We ran r²SCAN+U on Sr3WO6 in C2/c and found that its volume is 14.3 Å³ per atom.